tetragonal AuV8 (space group I4/mmm, No. 139)
functional: PET-OMAD-S (machine-learned potential)
E_f: 0.0 eV atom⁻¹

monoclinic AlAs2Ga2P (space group C2, No. 5), substitutional Si on the Al site, 1 out of 6
functional: BLYP+D3
remark: doubtful: it includes the strain energy of another functional's geometry
ΔE_sub: 2.1 eV

tetragonal BeBr4Cu2 (space group I-42m, No. 121), (100) facet, 14.0-Å-thick slab
functional: DFT-HSE06
valence band maximum below the vacuum level: 6.9 eV

antiperovskite InLa3N, neutral In vacancy, 40 atoms per supercell
functional: DFT-r2SCAN
average outward movement of the atoms coordinating the defect site: 0.072 Å
maximum host-atom displacement: 0.072 Å

tetragonal GdOs2Si2 (space group I4/mmm, No. 139)
functional: DFT-r2SCAN
DOS within ~0.4 eV of E_F: 0.536 states/eV per atom
spin polarization near E_F: -5.02 %
highest spin moment of any atom: 6.819 μB

tetragonal Al4Co3Ni (space group P4/mmm, No. 123)
functional: DFT (LDA)
DOS within ~0.4 eV of E_F: 0.504 states/eV per atom
highest spin moment of any atom: 0.000 μB

cubic CrW (space group Pm-3m, No. 221), (110) facet, 10.6-Å-thick slab
functional: v2-sregTM
WF: 4.9 eV

CsCuAs (space group C2/m), (010) surface, 4.1 Å film
functional: DFT-PBEsol
valence band maximum below the vacuum level: 3.0 eV

ScPd2In2 (space group P-3m1)
functional: DFT-r2SCAN
volume: 20 Å³ per atom

monoclinic Ag3CuHf2P4 (space group Cm, No. 8)
functional: DFT-r2SCAN
Cu–neighbour distance averaged over the 4 closest atoms: 2.414 Å
Ag–neighbour distance averaged over the 4 closest atoms: 2.611 Å

monoclinic Ge2N8SiSn3 (space group Cm, No. 8), neutral N vacancy (site 6 of 6), relative to the pure elements, supercell of 28 atoms
functional: DFT-PBEsol
formation enthalpy: 1.4 eV

monoclinic Ga3KNa2Te6 (space group C2/m, No. 12)
functional: DFT-PBEsol
DOS within ~0.4 eV of E_F: 0.349 states/eV per atom

V2MoGe6 (space group C222), neutral V vacancy, 36-atom cell, from the pure elements
functional: DFT-HSE06
remark: doubtful: it includes the strain energy of another functional's geometry
formation enthalpy: 2.1 eV

Ta2CuS4 (space group P3m1), N substituting for S (site 4 of 4), 1 in 16
functional: r²SCAN+D3(BJ)
ΔE_sub: 1.5 eV

tetragonal GaRuV (space group I4mm, No. 107), (110) facet, 10.6-Å-thick slab
functional: r²SCAN+SOC
WF: 4.8 eV

orthorhombic BrCl3GeRb2 (space group Fmm2, No. 42)
functional: GW (G0W0@PBE)
calculated E_g: 2.6 eV

tetragonal Ag2Cu7 (space group I4/mmm, No. 139), (101) facet, 10.9-Å-thick slab
functional: DFT-r2SCAN
calculated E_g: 0.0 eV

orthorhombic VF3 (vanadium(III) fluoride) (space group Pnma, No. 62), (001) facet, 7.8-Å-thick slab
functional: DFT-PBEsol
total magnetic moment per atom: 0.5 μB/atom

ZrRhAl5 (space group P4/mmm), Zn substituting for Al (12-fold site), 10% Zn
functional: DFT-PBEsol
DOS within ~0.4 eV of E_F: 0.272 states/eV per atom

trigonal PtS8SnTi2 (space group P3m1, No. 156)
functional: DFT-HSE06
calculated widest gap in the density of states around E_F: 0.897 eV
calculated energy of the lowest unoccupied state relative to the highest occupied state: 0.897 eV

monoclinic CuNb5 (space group P2/m, No. 10)
functional: DFT (LDA)
DOS within ~0.4 eV of E_F: 1.038 states/eV per atom

orthorhombic K3NbO2Se2 (space group Fmm2, No. 42)
functional: DFT-HSE06
calculated E_g: 3.8 eV

tetragonal In4PdY5 (space group P4/mmm, No. 123), (101) facet, 13.8-Å-thick slab
functional: HSEsol
WF: 3.7 eV

trigonal Bi3S2Te (space group P-3m1, No. 164)
functional: HISS
calculated energy of the lowest unoccupied state relative to the highest occupied state: 0.017 eV